Simulation summary

Compound; Space group; Case; Functional; Remark; Result
InGaZnO4 in a low-density amorphous state at 4.75 g/cm³; -; O atom (bonded to 3 In and 1 Zn at 2.04 to 2.20 Å), defect-free, melt-quenched sample 5; LAK on r²SCAN geometries; "such values missed their lab check; a learned potential made the glass"; electric quadrupole coupling constant C_Q of the O-17 nucleus -0.94 MHz
the gas-phase ion-pair formation e⁻ + GaHMe2 → GaMe2⁺ + H⁻ + e⁻; -; -; B2GP-PLYP-D3(BJ)//ωB97X-D3(BJ); not checked against measurements; thermodynamic threshold energy at 0 K 8.72 eV
gaseous GaClI; -; name: chloroiodogallium; r²SCAN-D4//ωB97X-D3(BJ); "not checked against measurements; probably a little low, as the bonds to iodine come out too short"; "electron affinity at the fixed neutral geometry 2.32 eV; vertical detachment energy of the anion 3.39 eV"
free pair of neutral oxygen and tin atoms; -; head-on approach along the lowest potential curve found, at the stated c.m. energy; scalar-relativistic ωB97M-V; not checked against measurements; "r_min at 1000 eV 0.4672 Å; r_min at 3000 eV 0.3014 Å"
Re3B; Cmcm; r2SCAN structure, axes a < c < b; LAK; -; average Fermi velocity 5.26 ×10⁵ m/s
tetragonal YZn12; I4/mmm, tetragonal; relaxed using the r2SCAN functional; HSE06 hybrid DFT; -; average Fermi velocity 12.2 ×10⁵ m/s
baddeleyite-type hafnium dioxide; -; W_{Hf}-C_{O} pair, charge -1, at a 4-fold site of O, C1 symmetry, local vibrational mode: the only one, mainly a stretch of W-C; r2SCAN meta-GGA; its lab check passed, but had no case like this; harmonic isotope shift ν(¹³C) − ν(¹²C) for substitution of the defect C atom -34.1 cm⁻¹
a Ga vacancy with added 3 H near the interface of amorphous Al2O3 on amorphous InGa3Zn2O8; -; 2.2 Å into the amorphous InGa3Zn2O8 from interface 1; HSE06 hybrid DFT; "one site in one model; the defect moves or rebonds away from this site; not checked against measurements"; binding energy (positive if bound) relative to 3 separate atoms of interstitial H 5.5 Å into the amorphous InGa3Zn2O8, Fermi level at the CBM of amorphous InGa3Zn2O8 1.39 eV
Al(CH3CH(CH2)CH3)2(acac)* → Al(CH3CH(CH2)CH3)2* + acac* on the Al/Ir-terminated IrAl(110) surface; -; acac: acetylacetonate; harmonic transition-state theory on r²SCAN+rVV10//rev-vdW-DF2; "the same calculation in rev-vdW-DF2 missed its lab check on barriers; an earlier saddle may be higher; no saddle, and the path may rise further"; "log10 of the forward rate constant in s⁻¹ at 200 °C 9.1; log10 of the forward rate constant in s⁻¹ at 300 °C 9.7; log10 of the forward rate constant in s⁻¹ at 400 °C 10.1; log10 of the reverse rate coefficient in s⁻¹ per surface site at 300 °C, for unit coverages of the reacting species 9.1; log10 of the probability of reaction per surface impingement from the gas at 300 °C 0.0"
gas-phase reaction MoCp2H2 + NH3 → MoCpH2(NH2) + CpH; -; -; transition-state theory on CCSD(T)//PBE0-D3(BJ); "not checked against measurements; the saddle lies below the separated products; a ground state's spin is unsure; the barrier from the reactants' complex may be much higher"; "log10 of the rate per molecule in s⁻¹ at a co-reactant partial pressure of 100 Pa and 200 °C -21.2; log10 of the rate per molecule in s⁻¹ at a co-reactant partial pressure of 100 Pa and 300 °C -17.0; log10 of the rate per molecule in s⁻¹ at a co-reactant partial pressure of 100 Pa and 400 °C -14.1"
gas-phase dissociative electron attachment e⁻ + EtCp → C5H4⁻ (SMILES [C]1C=CC=C1) + C2H5; -; parent molecule: ethylcyclopentadienyl radical; ωB97M-V//ωB97X-D3(BJ); not checked against measurements; thermodynamic threshold energy at 0 K 2.74 eV
the reaction Ru(CO)5(g) → Ru(s) + 5/2 C(s) + 5/2 CO2(g); -; -; optB88-vdW//rev-vdW-DF2; this method missed its lab check, putting depositions too far uphill; "ΔE_elec of reaction -2.74 eV; Gibbs reaction energy at 200 °C, all gases at 1 bar each -3.15 eV; Gibbs reaction energy at 300 °C, all gases at 1 bar each -3.24 eV; Gibbs reaction energy at 400 °C, all gases at 1 bar each -3.33 eV"
oxygen vacancy in amorphous In–Ga–Zn–O (In:Ga:Zn = 3:1:2); -; EF at CBM, ½O2 as reference state, 168-atom structure no. 5; r2SCAN meta-GGA; "a learned potential made the glass; not checked against measurements"; "formation energy E^f[X^q] of the lowest-energy site, q = +2 1.68 eV; formation energy E^f[X^q] of the lowest-energy site, q = 0 2.52 eV"
dipolar dissociation (DD) channel e⁻ + HfF4 → F⁻ + [HfF3]⁺ + e⁻ (gas phase); -; -; ωB97M-V//ωB97X-D3(BJ); not checked against measurements; thermodynamic threshold energy at 0 K 11.60 eV
clean (100) surface of TiN; -; "reaction [C6H6N]* + RuCp2 → C5H5* + [C6H6N]Ru(C5H5) (RuCp2 = bis(cyclopentadienyl)ruthenium) at a full inhibitor layer of aniline (bound by aniline → C6H6N* + ½ H2; 4.5 per nm²), less one molecule per cell,, slab cell with a surface area of 1.78 nm²"; optB88-vdW//r²SCAN+rVV10; "not checked against measurements; from a constrained structure, not a true saddle"; "ΔETS (vs. separated reactants) 3.57 eV; transition-state energy relative to the adsorbed state 5.08 eV"
solid Zr2(NMe2)8; -; molecular crystal, space group C2/c, Z = 2 in the primitive cell, hypothetical structure based on the Hf analogue; r²SCAN+rVV10//rev-vdW-DF2; "the same calculation in rev-vdW-DF2 missed its lab check on differences between like compounds; melting and decomposition are ignored; a very soft mode may overstate the entropy and pressure"; "log10(p_vap/Pa) at -25 °C -4.0; log10(p_vap/Pa) at 25 °C 0.1; log10(p_vap/Pa) at 75 °C 2.9; temperature at which the vapour pressure of the solid reaches 1 Torr 332 K"
F-decorated O vacancy near the interface of amorphous HfO2 on amorphous InGaZnO4; -; 1.0 Å from interface 1 on the amorphous InGaZnO4 side; HISS; "one site in one model; includes a wider rearrangement of the stack; a lower structure may be missing; not checked against measurements"; "reaction energy of passivation with F2 as the atomic reservoir, EF at midgap of amorphous InGaZnO4 (negative if exothermic) -2.53 eV; ΔE_pass for HF → passivated defect + 1/2 H2, EF at midgap of a-InGaZnO4 (negative = exothermic) 0.51 eV"
the reaction CH3I* → CH3* + I* on Ni(111); -; -; r²SCAN+rVV10//rev-vdW-DF2; the same calculation in rev-vdW-DF2 missed its lab check; "ETS − EIS, with the adsorbed reactant as initial state 0.34 eV; energy of the activated complex relative to the reactant in the gas phase -0.70 eV"
cadmium telluride; -; H_{i}-As_{Te} pair, defect charge 0, point group C3v; RPBE at r²SCAN's lattice; -; H–As bond length at the defect (64-site supercell, single k-point) 1.548 Å
amorphous In-Ga-Zn oxide (In:Ga:Zn = 2:1:3); -; "O vacancy (charge +1; the missing O was bonded to 1 In and 2 Zn; nearest metals Zn at 1.6 Å, In at 2.0 Å, Zn at 2.5 Å, Zn at 3.3 Å and Zn at 3.4 Å)"; r2SCAN meta-GGA; "not checked against measurements; a learned potential made the glass; the structure isn't a minimum in HSE06; it may ionize in a larger cell; this form is never the stable one in HSE06"; "rms width of the whole ESR spectrum from In, Ga and H hyperfine coupling 231.0 mT; standard deviation σ of the entire In, Ga and H hyperfine pattern in ESR after removing the nucleus with the largest contribution 17.5 mT; PR_spin (fraction of cell, ≈160 atoms) 0.053"
RhAl(110) slab with Al/Rh termination carrying adsorbed Al(acac)I2; -; acac: acetylacetonate; RPBE//rev-vdW-DF2; "the same calculation in rev-vdW-DF2 missed its lab check on binding energies; an adsorbate has partly split; some starts fell apart, so it may be short-lived"; "free energy of adsorption with harmonic vibrational contributions at 200 °C and 10 Pa -0.05 eV; free energy of adsorption with harmonic vibrational contributions at 300 °C and 10 Pa 0.24 eV; free energy of adsorption with harmonic vibrational contributions at 400 °C and 10 Pa 0.52 eV"
B-Ta2O5; C2/c; Ga on Ta's site, with the pure elements as reservoirs; rev-vdW-DF2 with HSE06 band edges; not checked against measurements; "defect formation energy at mid-gap 5.58 eV; defect charge state q (EF at midgap) -2 e"
gas-phase reaction HfCp2Cl2 + cyclo[OSiH2OSiH2] → Hf(OSiH2OSiH2Cl)Cp2Cl; -; "second reactant: a molecular model of a siloxane ring of two Si; surface modeled: silica"; ωB97X-D3(BJ); -; "product Hf-Cl distance for the bond that was broken 4.49 Å; product Mayer bond order for the broken hafnium–chlorine bond 0.00; Hf-O distance in the product (new bond) 1.99 Å; Mayer bond index for the Hf-O bond formed in the product 0.90; Si-Cl distance in the product (new bond) 2.07 Å; Mayer bond index for the Si-Cl bond formed in the product 1.08"
the reaction CCHCH2CCCH2CH2CO* → CCHCHCCCH2CH2CO* + H* on Ir(211); -; -; RPBE//rev-vdW-DF2; -; ETS − EIS, with the adsorbed reactant as initial state 0.88 eV
bare Al(111); -; etch step ClF3(g) → Cl (on 1 Al) + 2 F (each on 1 Al) + F (on 2 Al) (ClF3 breaking its Cl-F bond), 1.10 nm² cell; RPBE//r²SCAN+rVV10; not checked against measurements; reaction energy referenced to the separated reactants -10.86 eV
zinc(II) oxide; -; Co_{Zn} center, ground-state configuration in each charge state; r2SCAN meta-GGA; not checked against measurements; "(+1/0) thermodynamic transition level above the valence band edge 0.58 eV; pressure coefficient of the (+1/0) charge transition level with respect to the valence band edge -8 meV/GPa; rate of change with pressure of EC − ET for the (+1/0) level 18 meV/GPa"
substitutional B on the Si site 3.1 Å below the Ni-terminated δ-Ni2Si(100) surface; -; b < a < c setting; BEEF-vdW on rescaled rev-vdW-DF2 geometries; "the same calculation in rev-vdW-DF2 missed its lab check on pure metals; the clean slab may be magnetic"; reaction energy of B-for-Si substitution by BH3 gas, with 3/2 H2(g) and solid Si as by-products 0.46 eV
surface-fluorinated rutile SnO2(110) with F in terminal (4.7 nm⁻²) and bridging (4.7 nm⁻²) sites, plus 2 F in place of each of 0.8 O atoms per nm²; -; removal of one surface atom as SnF4(g), A = 1.29 nm² per surface cell; RPBE//r²SCAN+rVV10; "not checked against measurements; a rebuilt layer, which a real surface needn't reach; an upper bound; sensitive to the slab's thickness"; E_removal (easiest site found, any ligands from the surface) 3.74 eV
amorphous indium gallium zinc oxide with an atomic ratio of In:Ga:Zn = 4:2:3; -; "O atom (bonded to 3 In and 1 Zn; 2.90 Å from the defect) at interstitial H (charge -1; as H on metal; nearest metals Zn at 1.7 Å, Zn at 1.8 Å, In at 2.4 Å, In at 3.2 Å and Ga at 3.2 Å)"; LAK on r²SCAN geometries; "such values missed their lab check; a learned potential made the glass; usually not the lowest form at this charge; includes a lasting rearrangement of the glass"; electric quadrupole coupling constant C_Q of the O-17 nucleus -1.32 MHz
the hcp Ru(0001) / fcc Ir(111) junction; -; listed from the bottom up, strained by up to 0.3%, each crystal's close-packed rows turned from the last one's by 22°; r²SCAN + Landauer transport; "this method missed its lab check; an idealized interface"; "resistance–area product (RA) 0.667 fΩ m²; R̄ (incident from bottom Ru) 51.4 %; mean electron reflectance for downward incidence from the upper Ir 57.2 %; Landauer conductance per unit area 0.8151 ×10¹⁵ S/m²"
amorphous In-Zn mixed oxide with a molar In-to-Zn ratio of 1:3; -; "In atom (with a share of the trapped electrons; neighbours O at 2.11, 2.21, 2.30 and 2.38 Å; nearest metal Zn at 2.86 Å; 1.42 Å from the defect) at an O vacancy holding one H (charge -1; as H on metal; the missing O was bonded to 1 In and 3 Zn; nearest metals In at 1.4 Å, Zn at 1.8 Å, Zn at 2.1 Å, Zn at 2.7 Å and Zn at 3.3 Å)"; HSE06 ΔSCF on r²SCAN geometries; "not checked against measurements; a learned potential made the glass; it may ionize in a larger cell; metals trap two of the electrons, and in HSE06 such forms are almost never as stable as charge +1; without the cell's charged background, about 0.2 eV higher per unit of positive charge"; In 3d XPS binding energy shift vs. the mean over In atoms in the defect-free film -0.63 eV
H2PO4⁻-promoted Si–O bond hydrolysis of the SiO2 cluster model Si(OH)3-OSiH3 in water; -; 3 added explicit waters, c(etchant) = 1 mol/L, along the associative path; ωB97M-V/C-PCM//B3LYP-D4; "this method missed its lab check; the change with temperature is unreliable"; "log10 of the per-bond transition state theory rate in s⁻¹ at 80 °C in 1 M etchant 3.6; log10 of the per-bond transition state theory rate in s⁻¹ at 160 °C in 1 M etchant 3.4"